Calculated properties

Q: What does r2SCAN+rVV10 give for a bilayer of SnSSe (S-Sn-Se from the bottom) on SnSSe (Se-Sn-S from the bottom) sliding from AcB CbA to AcB AcB stacking (sites lettered from the bottom, anions in capitals) (remark: not checked against measurements)?
A: The in-plane lattice parameter a constrained to the monolayer value is 3.736 Å, the magnitude of the electrostatic potential step across a lone SnSSe layer on this lattice is 0.301 V, the interlayer binding energy (in AcB AcB stacking) is 15.78 meV/Å², the sliding barrier (out of AcB AcB stacking) is 24.62 meV per unit cell, the sliding barrier per area (out of AcB AcB stacking) is 2.036 meV/Å² and the sliding barrier (out of AcB CbA stacking) is 11.51 meV per unit cell.

Q: What does r2SCAN meta-GGA give for In2Se2Te quintuple layer of α-In2Se3 type (Te-In-Se-In-Se from the top) (relaxed from a polar start, fourfold metal below and sixfold above) (remark: not checked against measurements; another form is lower than the polar one)?
A: The in-plane lattice parameter a is 4.169 Å, the thickness measured from the bottom atomic plane to the top atomic plane is 6.86 Å, the height of the central anion above the average metal height is 0.437 Å, the 2D electric polarization along the upward surface normal is -8.5 pC/m and the V(top vacuum) − V(bottom vacuum) is -0.960 V.

Q: What does r2SCAN+rVV10 give for a 5-layer stack of InSe in AbbA BccB AbbA BccB CaaC stacking (sites lettered from the bottom, anions in capitals)?
A: The in-plane lattice parameter a constrained to the monolayer value is 4.005 Å.

Task: estimate the r2SCAN+rVV10 result for SnSSe on SnSe2 with the S plane at the interface (S-Sn-Se upward), sliding from AbC AbC to AbC BcA stacking (sites lettered from the bottom, anions in capitals, strained to a common lattice) (remark: not checked against measurements).
Answer: in-plane lattice parameter a 3.774 Å, equi-biaxial in-plane strain ε∥ in SnSe2 -1.08 %, biaxial strain ε of the SnSSe layer (S-Sn-Se from the bottom) 1.02 %, magnitude of the electrostatic potential step across a lone SnSSe layer on this lattice 0.300 V, change in the potential step ΔV = V(vacuum above) − V(vacuum below) 58.0 mV and switchable vertical polarization in 2D (half the absolute difference in areal dipole density between the two states) 0.257 pC/m

Q: What does optB86b-vdW give for a bilayer of BiTeI (I-Bi-Te from the bottom) on BiTeI (Te-Bi-I from the bottom) sliding from AbC AbC to AbC BcA stacking (sites lettered from the bottom, anions in capitals) (remark: not checked against measurements)?
A: The in-plane lattice parameter a constrained to the monolayer value is 4.341 Å.

Task: estimate the rev-vdW-DF2 result for ZrSSe on ZrS2 with the Se plane at the interface (Se-Zr-S upward), sliding from AbC AbC to AbC BcA stacking (sites lettered from the bottom, anions in capitals, strained to a common lattice) (remark: not checked against measurements).
Answer: in-plane lattice parameter a 3.685 Å, change in the potential step ΔV = V(vacuum above) − V(vacuum below) 42.8 mV and switchable vertical polarization in 2D (half the absolute difference in areal dipole density between the two states) 0.190 pC/m

Q: What does optB86b-vdW give for PtSSe on PtSe2 with the Se plane at the interface (Se-Pt-S upward), sliding from AbC AbC to AbC BcA stacking (sites lettered from the bottom, anions in capitals, strained to a common lattice) (remark: not checked against measurements)?
A: The in-plane lattice parameter a is 3.666 Å, the change in the potential step ΔV = V(vacuum above) − V(vacuum below) is -14.3 mV and the switchable vertical polarization in 2D (half the absolute difference in areal dipole density between the two states) is 0.063 pC/m.

Task: estimate the rev-vdW-DF2 result for WS2, 6 layers, AbA CaC AbA BcB CaC AbA stacking (sites lettered from the bottom, anions in capitals) (remark: not checked against measurements).
Answer: in-plane lattice parameter a constrained to the monolayer value 3.170 Å, dipole potential step (upper vacuum relative to lower vacuum) -183.2 mV and 2D electric polarization along the upward surface normal -1.622 pC/m

Q: What does r2SCAN meta-GGA give for monolayer CuInP2Se6 with a CuInP2S6-type structure (at +1% biaxial strain, relaxed from a polar start, dipole pointing up) (remark: not checked against measurements)?
A: The in-plane lattice parameter a is 6.512 Å, the thickness measured from the bottom atomic plane to the top atomic plane is 3.50 Å, the 2D electric polarization along the upward surface normal is 3.4 pC/m, the V(top vacuum) − V(bottom vacuum) is 0.384 V and the mean in-plane 2D stress σ, tension positive is 0.77 N/m.

Task: estimate the r2SCAN+rVV10 result for a bilayer of GaSe-type Ga2SSe (Se-Ga-Ga-S from the bottom) on GaSe sliding from AbbA BccB to AbbA CaaC stacking (sites lettered from the bottom, anions in capitals, strained to a common lattice) (remark: not checked against measurements).
Answer: in-plane lattice parameter a 3.706 Å, equi-biaxial in-plane strain ε∥ in GaSe -1.19 %, biaxial strain of the GaSe-type Ga2SSe (Se-Ga-Ga-S from the bottom) layer 1.15 %, magnitude of the electrostatic potential step across a lone GaSe-type Ga2SSe layer on this lattice 0.219 V, change in the potential step ΔV = V(vacuum above) − V(vacuum below) 35.6 mV and switchable vertical polarization in 2D (half the absolute difference in areal dipole density between the two states) 0.157 pC/m

Task: estimate the r2SCAN+rVV10 result for an antiparallel bilayer of GaSe-type AlSe on GaSe sliding from AbbA BaaB to AbbA CbbC stacking (sites lettered from the bottom, anions in capitals, strained to a common lattice) (remark: not checked against measurements).
Answer: in-plane lattice parameter a 3.746 Å, equi-biaxial in-plane strain ε∥ in GaSe -0.13 %, biaxial strain of the GaSe-type AlSe layer 0.13 %, change in the potential step ΔV = V(vacuum above) − V(vacuum below) 16.9 mV, switchable vertical polarization in 2D (half the absolute difference in areal dipole density between the two states) 0.075 pC/m and interlayer binding energy (in AbbA BaaB stacking) 14.45 meV/Å²

Task: estimate the r2SCAN+rVV10 result for a bilayer of GaSe-type GaInS2 (S-In-Ga-S from the bottom) on GaSe sliding from AbbA BaaB to AbbA CbbC stacking (sites lettered from the bottom, anions in capitals, strained to a common lattice) (remark: not checked against measurements).
Answer: in-plane lattice parameter a 3.731 Å, equi-biaxial in-plane strain ε∥ in GaSe -0.54 %, biaxial strain of the GaSe-type GaInS2 (S-In-Ga-S from the bottom) layer 0.57 %, magnitude of the electrostatic potential step across a lone GaSe-type GaInS2 layer on this lattice 0.378 V, change in the potential step ΔV = V(vacuum above) − V(vacuum below) 13.2 mV and switchable vertical polarization in 2D (half the absolute difference in areal dipole density between the two states) 0.058 pC/m

Q: What does rev-vdW-DF2 give for a parallel bilayer of CdBr2 sliding from AbC AbC to AbC BcA stacking (sites lettered from the bottom, anions in capitals) (remark: not checked against measurements)?
A: The in-plane lattice parameter a constrained to the monolayer value is 3.980 Å.

Task: estimate the optB86b-vdW result for the AbBcBbA BcCaCcB → AbBcBbA CaAbAaC interlayer slide in parallel bilayer WSi2N4 (at +2% biaxial strain, sites lettered from the bottom, anions in capitals) (remark: not checked against measurements).
Answer: lattice constant (fixed at the monolayer value under this strain) 2.967 Å, change in the potential step ΔV = V(vacuum above) − V(vacuum below) -358.8 mV, switchable vertical polarization in 2D (half the absolute difference in areal dipole density between the two states) 1.588 pC/m, interlayer shear strength 537 MPa, 2D elastic coefficient C11 for an individual layer 492.5 N/m and 2D elastic coefficient C12 for an individual layer 121.6 N/m

Task: estimate the r2SCAN+rVV10 result for an AP-stacked MgBr2-on-GaSe bilayer upon sliding from AbbA BaC to AbbA CbA stacking (sites lettered from the bottom, anions in capitals, strained to a common lattice) (remark: not checked against measurements).
Answer: in-plane lattice parameter a 3.774 Å, equi-biaxial in-plane strain ε∥ in GaSe 0.61 %, equi-biaxial in-plane strain ε∥ in MgBr2 -1.23 %, change in the potential step ΔV = V(vacuum above) − V(vacuum below) 18.4 mV, switchable vertical polarization in 2D (half the absolute difference in areal dipole density between the two states) 0.081 pC/m and interlayer binding energy (in AbbA BaC stacking) 12.70 meV/Å²

Task: estimate the DFT-LDA result for a bilayer of GaSe-type GaInSe2 (Se-Ga-In-Se from the bottom) on ZrSe2 sliding from AbC AccA to AbC BaaB stacking (sites lettered from the bottom, anions in capitals, strained to a common lattice) (remark: not checked against measurements).
Answer: in-plane lattice parameter a 3.766 Å, change in the potential step ΔV = V(vacuum above) − V(vacuum below) -137.4 mV, switchable vertical polarization in 2D (half the absolute difference in areal dipole density between the two states) 0.608 pC/m, interlayer sliding barrier for sliding away from AbC AccA stacking 28.15 meV per unit cell, sliding barrier normalized by interface area, starting from AbC AccA stacking 2.292 meV/Å² and E_barrier for interlayer sliding out of AbC BaaB stacking 5.07 meV per unit cell

Task: estimate the r2SCAN+rVV10 result for a bilayer of HfSSe (Se-Hf-S from the bottom) on GaSe sliding from AbbA BaC to AbbA CbA stacking (sites lettered from the bottom, anions in capitals, strained to a common lattice) (remark: not checked against measurements).
Answer: in-plane lattice parameter a 3.720 Å, equi-biaxial in-plane strain ε∥ in GaSe -0.84 %, biaxial strain ε of the HfSSe layer (Se-Hf-S from the bottom) 0.89 %, magnitude of the electrostatic potential step across a lone HfSSe layer on this lattice 0.071 V, change in the potential step ΔV = V(vacuum above) − V(vacuum below) -44.0 mV and switchable vertical polarization in 2D (half the absolute difference in areal dipole density between the two states) 0.195 pC/m

Task: estimate the rev-vdW-DF2 result for 6-layer MoS2 stacked AbA BcB AbA BcB CaC BcB from bottom to top (sites lettered from the bottom, anions in capitals) (remark: not checked against measurements).
Answer: in-plane lattice parameter a constrained to the monolayer value 3.163 Å, dipole potential step (upper vacuum relative to lower vacuum) -63.5 mV and 2D electric polarization along the upward surface normal -0.562 pC/m

Task: estimate the rev-vdW-DF2 result for a parallel-oriented bilayer of CdCl2 undergoing interlayer sliding from AbC AbC to AbC BcA order (sites lettered from the bottom, anions in capitals) (remark: not checked against measurements).
Answer: in-plane lattice parameter a constrained to the monolayer value 3.832 Å and theoretical interlayer shear strength, sliding out of AbC AbC stacking 236 MPa

Task: estimate the DFT-LDA result for a bilayer of GaSe-type Ga2SeTe (Te-Ga-Ga-Se from the bottom) on SnSe2 sliding from AbC AccA to AbC BaaB stacking (sites lettered from the bottom, anions in capitals, strained to a common lattice) (remark: not checked against measurements).
Answer: in-plane lattice parameter a 3.819 Å

Task: estimate the rev-vdW-DF2 result for a bilayer of H-WSeTe (Te-W-Se from the bottom) on H-WSeTe (Se-W-Te from the bottom) sliding from AbA BaB to AbA CbC stacking (sites lettered from the bottom, anions in capitals) (remark: not checked against measurements).
Answer: in-plane lattice parameter a constrained to the monolayer value 3.414 Å

Q: What does rev-vdW-DF2 give for MoSSe bilayer undergoing AbA BcB → AbA CaC interlayer sliding, layers S-Mo-Se (lower) and Se-Mo-S (upper) counted from the bottom (at -4% biaxial strain, sites lettered from the bottom, anions in capitals) (remark: not checked against measurements)?
A: The lattice constant (fixed at the monolayer value under this strain) is 3.099 Å, the change in the potential step ΔV = V(vacuum above) − V(vacuum below) is 45.7 mV, the switchable vertical polarization in 2D (half the absolute difference in areal dipole density between the two states) is 0.203 pC/m, the 2D elastic coefficient C11 for an individual layer is 171.0 N/m and the 2D elastic coefficient C12 for an individual layer is 35.3 N/m.

Task: estimate the optB86b-vdW result for a parallel bilayer of GaSe sliding from AbbA BccB to AbbA CaaC stacking (at -2% biaxial strain, sites lettered from the bottom, anions in capitals) (remark: not checked against measurements).
Answer: lattice constant (fixed at the monolayer value under this strain) 3.698 Å, change in the potential step ΔV = V(vacuum above) − V(vacuum below) 47.3 mV, switchable vertical polarization in 2D (half the absolute difference in areal dipole density between the two states) 0.210 pC/m, 2D elastic coefficient C11 for an individual layer 85.0 N/m and 2D elastic coefficient C12 for an individual layer 22.2 N/m

Q: What does DFT-LDA give for a bilayer of WSiGeN4 (N-Si-N-W-N-Ge-N from the bottom) sliding from AbBcBbA BcCaCcB to AbBcBbA CaAbAaC stacking (sites lettered from the bottom, anions in capitals) (remark: not checked against measurements)?
A: The in-plane lattice parameter a constrained to the monolayer value is 2.932 Å, the change in the potential step ΔV = V(vacuum above) − V(vacuum below) is -268.6 mV, the switchable vertical polarization in 2D (half the absolute difference in areal dipole density between the two states) is 1.189 pC/m, the sliding barrier (out of AbBcBbA CaAbAaC stacking) is 15.50 meV per unit cell, the sliding barrier per area (out of AbBcBbA CaAbAaC stacking) is 2.082 meV/Å² and the sliding barrier (out of AbBcBbA BcCaCcB stacking) is 8.89 meV per unit cell.

Task: estimate the DFT-LDA result for a bilayer of ZrSSe (S-Zr-Se from the bottom) on ZrSSe (Se-Zr-S from the bottom) sliding from AcB CaB to AcB AbC stacking (sites lettered from the bottom, anions in capitals) (remark: not checked against measurements).
Answer: in-plane lattice parameter a constrained to the monolayer value 3.657 Å, change in the potential step ΔV = V(vacuum above) − V(vacuum below) 62.5 mV, switchable vertical polarization in 2D (half the absolute difference in areal dipole density between the two states) 0.277 pC/m, activation energy for interlayer sliding 10.07 meV per unit cell, energy barrier per unit area for interlayer sliding 0.870 meV/Å² and interlayer shear strength 208 MPa